First-principles data

Compound	Symmetry	Theory	Bulk modulus [GPa]
Ca(OH)Cl	P63mc	r²SCAN	46